Simulation summary

Calculations on a C atom (bonded to H, O and 2 C) of intact adsorbed iPrOH on pristine AlN(10-10) (adsorbed at a surface density of 1.08 × 10¹⁴ per cm²) with PBEsol ΔSCF on r²SCAN+rVV10 geometries (remark: its lab check passed, but had no case like this; at best metastable, as a reacted form is lower) yield a binding energy E_b of the carbon 1s level with respect to the vacuum level of the surface without adsorbates (calibrated to one measured line) of 292.23 eV.
With r²SCAN+rVV10, we obtain for the reaction HBr(g) → HBr(surface, split or whole) on HBr/a-HfO2 (coverage 7.5 nm⁻², clean starting surface) (simulation cell with a 1.20 nm² cross-section parallel to the surface) (remark: not checked against measurements; a rebuilt layer, which a real surface needn't reach; one patch of a glass that a learned potential made) an integral reaction energy at this coverage, averaged from zero coverage of -1.37 eV and a mean reaction energy between 5.0 nm⁻² and this coverage of -0.79 eV.
Calculations on the gas-phase reaction Se(OiPr)2 + H2O → Se(OH)(OiPr) + iPrOH with ωB97M(2)//PBE0-D3(BJ) (remark: not checked against measurements) yield a 298 K reaction enthalpy of 19.9 kJ mol⁻¹.
Calculations on an O atom (neighbours Ga at 1.89 Å (which has 4 O), Ga at 2.05 Å (5 O), In at 2.32 Å (5 O), In at 2.35 Å (5 O); 2.8 Å from the defect) at an O vacancy (charge 0; the missing O was bonded to 3 In and 1 Zn; nearest metals Zn at 1.6 Å, In at 1.6 Å, In at 2.3 Å, In at 2.5 Å and Ga at 3.6 Å) in glassy InGaZnO4 with r²SCAN ΔSCF (remark: not checked against measurements; a learned potential made the glass) yield an O 1s binding energy relative to the average for oxygen in the defect-free film of 0.24 eV.
With r²SCAN+rVV10, we obtain for atomic O adsorbed on β-Si3N4(0001) carrying OH (6.0 per nm²) and NH (6.0 per nm²) (adsorbate surface density 0.67 × 10¹⁸ m⁻²) (remark: the surface is metastable, as it has a lower form; a bond of the surface opens) an adsorbate charge state from Bader charge analysis (net charge, electron gain negative) of -1.03 e, an E_vac(after adsorption) − E_vac(before adsorption) of -0.25 eV and a magnitude of the net Hirshfeld spin moment on the adsorbate of 0.00 μ_B.
Calculations on tetragonal P42/nmc ZrO2 with Sb substituting 18.8% of the cation sites and charge-compensating vacancies on 4.69% of the O sites (unstressed, disorder represented by a single Zr26Sb6O61 quasirandom cell) with DFT (r2SCAN) (remark: the same calculation in r2SCAN+rVV10 missed its lab check; the tetragonal cell is distorted, and is tetragonal only on average) yield a mean static dielectric constant at fixed strain of 32.9, a lowest principal static dielectric constant at constant strain of 24.6, an intermediate principal low-frequency dielectric constant at constant strain, ionic plus electronic of 34.8 and a largest principal low-frequency dielectric constant, clamped (fixed strain) of 39.4.
Calculations on interstitial N in zinc-blende AlAs (space group F-43m) (with the pure elements as reservoirs) with r²SCAN with HSE06 band edges (remark: a lower state may be missing; not checked against measurements) yield a formation energy with the Fermi level at midgap of 1.90 eV and an equilibrium charge state for a mid-gap Fermi level of 0.00 e.
Calculations on tricarbonyl(trimethylenemethane)ruthenium adsorbed on a full inhibitor layer of butylphosphonic acid (bound by BuPO3H2 + OH* → PC4H10O3* + H2O; 3.4 per nm²), less one molecule per cell, on non-crystalline TiO2 with 4.1 surface OH groups per square nanometer (cell footprint 1.46 nm²) with transition-state theory on optB88-vdW//r²SCAN+rVV10 (remark: not checked against measurements; a better pose may have been missed; one patch of a glass that a learned potential made; the reference layer relaxed to a lower form; with estimated vibrations) yield a log10 of the first-order rate constant for molecular desorption in s⁻¹ at 150 °C of 10.5, a log10 of the first-order rate constant for molecular desorption in s⁻¹ at 250 °C of 11.9 and a log10 of the first-order rate constant for molecular desorption in s⁻¹ at 350 °C of 12.8.
Calculations on Al on In's site near the interface of amorphous HfO2 on amorphous In3GaZn2O8 (1.5 Å into the amorphous In3GaZn2O8 from interface 1) with DFT (r2SCAN) (remark: one site in one model; one charge is only metastable; the glass itself may hold the carrier; includes a wider rearrangement of the stack; the same calculation in HSE06 missed its lab check) yield an ε(+2/0) − E_VBM, a-In3GaZn2O8 of -0.04 eV.
Calculations on CCC(a) → C2(a) + C(a) on RuSi(110) (CsCl prototype, Ru/Si termination) with harmonic transition-state theory on rev-vdW-DF2 (remark: this method missed its lab check on barriers; the barrier may be too low, as DFT didn't follow the whole path) yield a log10 k_fwd (s⁻¹) at 200 °C of -5.4, a log10 k_fwd (s⁻¹) at 300 °C of -2.1, a log10 k_fwd (s⁻¹) at 400 °C of 0.2 and a common logarithm of the rate constant of the back reaction in s⁻¹ per site, at 300 °C and unit coverages of 0.0.
Calculations on the gas-phase dissociative ionization e⁻ + SiCl3(NEtMe) → SiCl3 + NEtMe⁺ (rearranged) + 2 e⁻ with PBE0-D3(BJ)//ωB97X-D3(BJ) (remark: not checked against measurements) yield an E_th (thermochemical, 0 K) of 9.20 eV.
Calculations on the reaction Al* + 3 CH3OH(g) → Al vacancy holding 3 H + Al(OCH3)3(g) at a top Al atom (originally bonded to 3 O) on clean α-Al2O3(0001) surface (simulation cell with a 1.37 nm² cross-section parallel to the surface) with HSE06-D3(BJ)//r²SCAN+rVV10 (remark: r2SCAN+rVV10 missed its lab check on which materials etch) yield an energy change of the overall reaction per etched atom of -0.18 eV.
Calculations on the reaction O-H* + O-MoO2Cl* → (O)2MoO2* + HCl (later ligand exchange; following O-H* + MoO2Cl2 → O-MoO2Cl* + HCl; the grafted Mo is bonded to one O of the surface) on mixed OH- and H-terminated Si(100)-(2×1), one of each on every dimer, OH all on one side of the dimer row (cell cross-section 1.18 nm² parallel to the surface) with HSE06-D3(BJ)//r²SCAN+rVV10 (remark: r2SCAN+rVV10 missed its lab check on barriers) yield a forward activation energy of 0.91 eV and a reverse reaction barrier relative to the adsorbed product state of 0.40 eV.
Calculations on interstitial C at the coincidence interface of tetragonal MoSi2(110) with Ta-terminated WC-type TaN(0001) (one solute atom per 0.71 nm², matched at 4:9 surface cells, rotated by 0.1°, TaN strained by 2.8% and 2.5%) with DFT (r2SCAN) (remark: this method missed its lab check; an idealized interface, with no sites tried inside the TaN; a lower, rearranged form isn't counted; the host has moments that may be an artifact; the conductor would break within itself first) yield a change in Griffith work of interfacial separation per solute atom (Rice-Wang, negative if embrittling), solute on the TaN fracture surface of -1.21 eV and a change in work of separation per unit area, solute on the TaN fracture surface of -0.27 J m-2.
Calculations on N on O's site in amorphous In-Ga-Zn oxide (In:Ga:Zn = 1:1:2) (at an O site originally bonded to Ga at 1.84 Å, Ga at 1.88 Å, Zn at 1.97 Å, Fermi level at the conduction band minimum, against ½N2 and ½O2) with hybrid DFT (HSE06) (remark: a learned potential made the glass; not checked against measurements, and a related check on crystals missed; one site in one model; includes a lasting rearrangement of the glass) yield a defect formation energy E^f[X^q] for q = +1 of 4.71 eV.
With r²SCAN+rVV10, we obtain for one Pt atom on free-standing graphene with a six-atom hole (one ring) whose 6 rim atoms each carry one H (where it lands) a Bader charge on the Pt atom of -0.02 e, a Hirshfeld magnetic moment of Pt of 0.00 μ_B, a total spin moment M_tot of 0 μ_B and a r_min(Pt–C) of 2.02 Å.
Calculations on a free-standing (101) film of 2 cation layers cut from tetragonal (P42/nmc) ZrO2 (indexed on a 3.6 × 3.6 × 5.2 Å cell, with 4 H2O taken up on each face per 45 Å² cell) with r²SCAN+rVV10 (remark: not checked against measurements; sensitive to the arrangement of H) yield an absolute difference in E_vac between the top and bottom surfaces of 0.00 eV and an ionisation energy change ΔIE from the bare film (bulk band-edge reference, two-face average) of -1.59 eV.
With harmonic transition-state theory on rev-vdW-DF2, we obtain for the reaction Ru(EtCp)2* + H* → Ru(EtCp)* + EtCpH* on Ru(0001) precovered with 10.1 H per nm² (1.59 nm² cell, EtCpH: 1-ethylcyclopentadiene) (remark: this method missed its lab check on clean surfaces' barriers; the search may have missed a lower arrangement of the layer; the path may rise further; only an estimate, as no saddle converged; may be too fast, as any rise to the separated fragments isn't counted) a base-10 logarithm of the per-site forward rate constant in s⁻¹ at 200 °C and unit coverages of 1.6, a base-10 logarithm of the per-site forward rate constant in s⁻¹ at 300 °C and unit coverages of 3.6 and a base-10 logarithm of the per-site forward rate constant in s⁻¹ at 400 °C and unit coverages of 5.0.
Calculations on Zn on In's site in bixbyite In2O3 (space group Ia-3) (charge +1, spin 1, on the In site with 6 O at a mean 2.19 Å, about C2 symmetry, nucleus: In with 6 O at 2.12 to 2.27 Å, 2.27 Å from the atom with the most spin, mean of 2 alike) with DD-PBE0 on HSE06 geometries (remark: a lower, rearranged state exists) yield an indium-115 quadrupole coupling constant eQV_zz/h of 185 MHz and a net spin within the atom's Voronoi cell of -0.005 electrons.
Calculations on tetragonal lanthanum iridium germanide (LaIrGe3) (space group I4mm) (after r2SCAN structural relaxation) with r²SCAN + Boltzmann transport with a constant mean free path (remark: this method missed its lab check; the bands' parts of the mean Hall coefficient nearly cancel, so unequal scattering could change even its sign) yield a Hall carrier concentration n_H at 295 K (from the magnitude of the mean R_H) of 3.85 ×10²² cm⁻³ and a Hall mobility per nm of mean free path at 295 K of 0.741 cm² V⁻¹ s⁻¹.
With transition-state theory on r²SCAN+rVV10, we obtain for the reaction [C2H3O2]* + Ru(C6H6)(chd) → [C2H3O2]Ru(C6H6)* + chd (Ru(C6H6)(chd) = (benzene)(1,3-cyclohexadiene)ruthenium) at a full inhibitor layer of acetic acid (bound by AcOH + OH* → C2H3O2* + H2O; 3.4 per nm²), less one molecule per cell, on non-crystalline SiO2 with 4.1 surface OH groups per square nanometer (surface cell area 1.45 nm², p = 10 Pa) (remark: not checked against measurements; from a constrained structure, not a true saddle; one patch of a glass that a learned potential made; the constraint may raise the top; the slab has a lower form; the true top may be higher; with estimated vibrations) a log10 of the first-order pre-exponential factor for reaction of the adsorbed species in s⁻¹ at 250 °C of 12.5 and a lg(k/s⁻¹) for the reaction starting from the adsorbed state, 250 °C of -17.0.
Calculations on the Ir/Ir via interface, fcc (111) on both sides, with 6.9 B atoms/nm² at the interface (layers listed bottom-up, with close-packed rows aligned and the two leads in twin orientation) with DFT (r2SCAN) (remark: an idealized interface) yield a net charge per unit area of the B from Bader analysis of 2.7 e/nm².
With DFT (LDA), we obtain for HfO2:In,Nb (12.5 and 12.5 cat%, respectively) in the monoclinic P21/c phase (unstressed, disorder represented by a single Hf24In4Nb4O64 quasirandom cell) (remark: not checked against measurements) a shortest pseudocubic lattice parameter of 5.041 Å, a b_pc (a_pc ≤ b_pc ≤ c_pc) of 5.143 Å and a longest pseudocubic lattice parameter of 5.201 Å.
Calculations on the electron-attachment-induced cleavage of vapor-phase MgF2 into neutral MgF and the atomic fluorine anion with CCSD(T)//ωB97X-D3(BJ) (remark: not checked against measurements) yield an E_th (thermochemical, 0 K) of 2.70 eV.
With RPBE, we obtain for tetragonal molybdenum silicide (MoSi2) (space group I4/mmm) (C11b-type structure, fully relaxed shear deformation in the (110)[1-11] system) a true shear stress at a shear strain of 1.4% of 2.45 GPa, a true shear stress at a shear strain of 3.5% of 6.07 GPa, a true shear stress at a shear strain of 7% of 11.8 GPa, a true shear stress at a shear strain of 10.5% of 16.8 GPa, a true shear stress at a shear strain of 14% of 21.0 GPa and a true shear stress at a shear strain of 17.5% of 24.2 GPa.
Calculations on S on N's site at the prismatic stacking fault on (11-20) in hexagonal gallium nitride (GaN) (space group P63mc) (1/2[1-101] shift, net charge +1 in units of the elementary charge) with DFT (r2SCAN) (remark: not checked against measurements) yield an E_seg at the site nearest the fault plane, negative for binding of -0.327 eV.
With DFT (r2SCAN), we obtain for an In atom (bonded to 5 O; to 6 O without the defect; 3.90 Å from the defect) at an O vacancy holding one H (charge +1; as H on metal; the missing O was bonded to 1 In, 1 Ga and 2 Zn; nearest metals Ga at 1.7 Å, In at 2.2 Å, Zn at 2.9 Å, Zn at 3.0 Å and Zn at 3.0 Å) in amorphous In-Ga-Zn-O (In:Ga:Zn = 3:1:2) (remark: not checked against measurements; a learned potential made the glass; includes a lasting rearrangement of the glass; without the cell's charged background, about 0.2 eV higher per unit of positive charge; with the core hole its sign may differ) an initial-state In 1s binding energy relative to the average for indium in the defect-free film of -0.03 eV and an initial-state indium 1s core-electron binding energy minus that of the same atom without the defect of 0.04 eV.
Calculations on the reaction Hf-O + HCl → Hf-Cl + H-O of one molecule with one Hf-O bond in HfSiO4 with an amorphous structure (at one 2.11 Å bond picked as typical, with the attacked Hf bonded to 6 O, and the leaving O to 1 Si and 2 Hf at angles of 92° and 135° to the bond, at the transition state) with r²SCAN+rVV10 (remark: a learned potential made the glass; the attacked bond doesn't fully break) yield a net atomic charge on the attacked Hf (Bader) of 2.68 e, a QTAIM charge of the leaving O atom of -1.50 e, a Bader charge of the molecule-derived Cl of -0.33 e and a Bader charge on the transferred H atom of 0.35 e.
With PBE0-D3(BJ)//ωB97X-D3(BJ), we obtain for gas-phase negative ion formation via e⁻ + RuH(PF3)2 → Ru(PF3)2⁻ + H (remark: not checked against measurements) an E_th (thermochemical, 0 K) of 0.80 eV.
Calculations on tetragonal Ca-Zn-Al compound CaZn2Al2 (space group I4/mmm) (after r2SCAN structural relaxation) with hybrid DFT (HSE06) yield a mean Fermi velocity v_F of 10.8 ×10⁵ m/s.
With r²SCAN with HSE06 band edges, we obtain for an As_i center in 4H-SiC (space group P63mc) (remark: a lower state may be missing; the guest may have taken a host atom's site; the host's gap may be too narrow) a (+2/+1) charge transition level above the VBM of 1.50 eV, a (+2/+1) charge transition level below the CBM of 1.64 eV, a (+1/0) charge transition level above the VBM of 1.91 eV, a (+1/0) charge transition level below the CBM of 1.22 eV, a (0/−1) charge transition level above the VBM of 2.83 eV and a (0/−1) charge transition level below the CBM of 0.30 eV.
Calculations on the gas-phase reaction WOF4(CO) → WOF4 + CO with r²SCAN-D4//PBE0-D3(BJ) (remark: this method missed its lab check) yield a BDE at 298 K of 31.1 kJ mol⁻¹.